Calculated properties

Compound & System & Theory & Remark & Result \\
\hline
AlH$_{2}$Br adsorbate on γ-phase TiAl(110) with Al termination & - & optB88-vdW//rev-vdW-DF2 & the same calculation in rev-vdW-DF2 missed its lab check; a bond is so stretched that an adsorbate may be little more than its pieces & adsorption energy (negative if bound) -2.10 eV; formation energy (against Al(s), HBr(g) and H2(g)) -2.48 eV \\
H$_{2}$ adsorbed on O-precovered Ru(10-15) with 8.9 O atoms per nm² & 1.35 nm² of surface per periodic cell & RPBE//rev-vdW-DF2 & the same calculation in rev-vdW-DF2 missed its lab check on clean surfaces; the search may have missed a lower arrangement of the layer & adsorption energy (negative if bound) 0.07 eV \\
Al(C$_{2}$H$_{5}$)$_{3}$/NiAl(110) adsorption system (Al/Ni-terminated, 3.2 C$_{2}$H$_{5}$/nm² preadsorbed) & 0.94 nm² of surface per periodic cell & rev-vdW-DF2 & this method missed its lab check on clean surfaces & adsorption energy (negative if bound) -1.00 eV; change in adsorption energy from the clean surface (positive if weaker) 0.20 eV \\
atomic Cl coadsorbed with 5.8 preadsorbed CO per nm² on Ir(111) & 1.03 nm² of surface per periodic cell & rev-vdW-DF2 & this method missed its lab check on clean surfaces & adsorption energy (negative if bound) -3.06 eV; change in adsorption energy from the clean surface (positive if weaker) 0.16 eV \\